DFT results

uncovered (110) face of molybdenum, adsorbed product of the step RuCp2 → Ru(C5H5)* + C5H5*, θ = 0.89 nm⁻²; r2SCAN on r2SCAN+rVV10 geometries (remark: the product may have lower forms); work function with the adsorbate present: 3.87 eV
Si(100)-(2×1), with one Cl on each dimer atom, O atom (in C7H6O; bonded to C, and to Si of the surface) of reacted benzaldehyde (inserted into a surface Si-Si bond), coverage 0.85 per nm²; HSE06 ΔSCF on r2SCAN+rVV10 geometries (remark: its lab check passed, but had no case like this; other products may be lower); O 1s XPS peak position on a binding-energy scale zeroed at the adsorbate-free surface's vacuum level and calibrated with one measured line: 537.29 eV
amorphous SiO2 with 4.1 OH per nm², etch step (*O)Si(OH)3 + H2O(g) + H2O(g) → *OH + H2O(g) + Si(OH)4(g) (H2O breaking the last Si-O back bond, with a second H2O as the proton's relay; once the site has reacted with 2 H2O), at the Si that starts bonded to O at 1.61, O at 1.61, O at 1.63 and O at 1.65 Å, whose 1.63 Å bond breaks, 1.45 nm² cell; r2SCAN+rVV10 (remark: this method missed its lab check on barriers; a higher saddle may lie on the way; one patch of a glass that a learned potential made; one site of one small amorphous model; the surface is metastable, as it has a lower form); Ea (from the adsorbed state): 1.55 eV; TS energy relative to isolated reactants: 0.07 eV; reverse activation energy relative to the adsorbed products: 1.02 eV; overall activation energy (maximum energy rise from any state to any later state, desorption included): 2.16 eV
Si₀.₅Ge₀.₅(100)-(2×1), with one Cl on each dimer atom, etch step (*Si)2(*SiCl)GeCl → the surface without it + GeCl2(g) (GeCl2 leaving, with its neighbour's Cl), initial bond lengths at one Ge site: Ge–Cl 2.16 Å, Ge–Si 2.40, 2.41, 2.46 Å, cell area 1.22 nm²; r2SCAN+rVV10 (remark: this method missed its lab check on barriers; for the first to leave a perfect terrace; one random arrangement of the alloy; other bonds change too; the products lie above the transition state; the saddle covers only part of the step; the saddle may be that of another motion); activation energy: 4.02 eV; overall energy barrier, desorption included (largest energy rise from any state to any later state): 4.58 eV
gaseous RuO2I2, name: diiododioxoruthenium; ωB97M-V//ωB97X-D3(BJ); Ru 4d contribution to the orbital occupied by the extra electron at the optimized anion geometry: 47 %; O 2p contribution to the orbital occupied by the extra electron at the optimized anion geometry: 47 %; I 5p contribution to the orbital occupied by the extra electron at the optimized anion geometry: 4 %; RMS radius of the excess-electron orbital in the relaxed anion: 1.6 angstrom
amorphous InGaZnO4, Zn atom (bonded to 4 O; 3.72 Å from the defect) at an O vacancy (charge +2; the missing O was bonded to 3 In and 1 Zn; nearest metals In at 2.2 Å, Zn at 2.3 Å, In at 2.4 Å, In at 2.6 Å and Ga at 3.1 Å); HSE06 on r2SCAN geometries (remark: such values missed their lab check; a learned potential made the glass); C_Q(⁶⁷Zn): 22.7 MHz
GaSb (F-43m), Ti on Ga's site at the coherent twin boundary on (111), a rotation twin, charge +1; DFT (r2SCAN) (remark: not checked against measurements); dopant segregation energy at the site closest to the fault plane, taken from the side of the polar fault with the lower dopant energy, negative values meaning segregation is favored: -0.081 eV
Si(001) with an overlayer of Si₃N₄, Si atom (bonded to 1 O at 1.61 Å and 3 N at 1.67 to 1.77 Å; bonded to the added O; 1.7 Å into the amorphous Si3N4 from the interface) at an N dangling bond (backed by two Si) with O in place of the N (charge 0; 0.6 Å into the amorphous Si3N4 from the interface) in a stack; PBEsol ΔSCF on HSE06 geometries (remark: atoms' shifts narrowly missed their lab check; one small model of the interface; the frozen core made Si's shifts 12% too large in test molecules; includes this model's interface dipole); binding-energy shift of the Si 2p photoemission line from its mean position in the defect-free Si interior: 2.64 eV; silicon 2p chemical shift excluding final-state screening, referred to the average photoemission line inside the Si without the defect: 1.30 eV; final-state contribution to the Si 2p core-level shift relative to the mean line inside defect-free Si: 1.34 eV
O-precovered Ru(0001) (0.25 ML, hcp hollows, 2×2 overlayer), reaction TiCl4 → TiCl3* + Cl* (dissociative adsorption), surface cell area 1.01 nm²; rev-vdW-DF2//r2SCAN+rVV10 (remark: r2SCAN+rVV10 missed its lab check on barriers; the saddle may be that of another motion); Ea from the adsorbed state: 0.30 eV; ETS relative to separated reactants: -2.06 eV; reverse barrier: 0.10 eV
(111) facet of CaF₂, reaction Ca* + 2 F* + Hacac(g) → Ca vacancy + CaF(acac)(g) + HF(g) at a top Ca atom (originally bonded to 7 F), surface unit cell of 1.52 nm²; RPBE//r2SCAN+rVV10 (remark: r2SCAN+rVV10 missed its lab check on which materials etch); overall reaction energy, normalized per atom removed: 4.28 eV
a 6-atom Ni cluster on Ti(0001), lowest form found, unreacted with the surface; r2SCAN+rVV10 (remark: this method missed its lab check; a larger cell may hold a lower, longer shape; the slab's magnetism may be an artefact; a cluster changed between flat and heaped in this method); average adatom–adatom binding energy per atom of the cluster, isolated-adatom reference (positive = attractive): 0.38 eV; energy required to detach a single atom from the cluster onto the bare surface as an isolated adatom: 0.55 eV; E/atom above the bulk metal: -0.01 eV; per-atom atomization energy of the supported cluster, to free atoms and the bare surface: 4.86 eV; fragmentation energy into adsorbed clusters of 4 and 2 atoms: 0.63 eV; fragmentation energy into adsorbed clusters of 3 and 3 atoms: 0.63 eV
ZrI adsorbed on Si-terminated ZrSi2(021) (axes c < a < b); RPBE//rev-vdW-DF2 (remark: the same calculation in rev-vdW-DF2 missed its lab check); formation energy, ΔE_form, using solid Zr, HI gas and H₂ gas as references: -2.50 eV
the gas-phase dissociative electron attachment e⁻ + LaF2 → LaF⁻ + F; B2GP-PLYP-D3(BJ)//ωB97X-D3(BJ) (remark: not checked against measurements; spin-contaminated); thermochemical threshold Eth(0 K): 5.92 eV
five-coordinate site of α-AlF₃(011̄2), reaction Al* + 3 F* + Hhfac(g) → Al vacancy + AlF2(hfac)(g) + HF(g) at a top Al atom (originally bonded to 5 F), surface unit cell of 1.92 nm²; r2SCAN+rVV10 (remark: this method missed its lab check on which materials etch); overall reaction energy, normalized per atom removed: 4.75 eV
one Ti atom on a perfect, vacancy-free 1H-MoTe₂ ML sheet (freestanding); r2SCAN+rVV10 (remark: not checked against measurements; assumes that the spin changes freely); permeation barrier across the sheet, referenced to the lowest-energy site: 3.32 eV
3C-carborundum (F4̄3m, no. 216), platinum-for-silicon substitution, defect charge +2, conc. 1E20 cm-3, temp. 300 K, relaxation-time approx., w/o free-carrier scattering; r2SCAN + T-matrix and Boltzmann transport (remark: this method missed its lab check on dopants that give free carriers; the defect's scattering is probably a little low); ν at 50% cumulative κL: 6.1 THz; phonon MFP at 50% thermal conductivity accumulation: 95 nm